First-principles data

Compound & System & Functional & Remark & Stable charge across the gap of In0.5Ga0.5As [e] \\
\hline
Ga dangling bond (backed by two As and one O) with added NH2 near the interface of Al2O3 on cation-terminated In0.5Ga0.5As(001) & 0.4 Å into the In$_{0.5}$Ga$_{0.5}$As from interface 1, its upper cation-terminated (001) face against Al$_{2}$O$_{3}$ & DFT-HSE06 & one site in one model; shallow levels aren't counted; a lower structure may be missing & 0.00 \\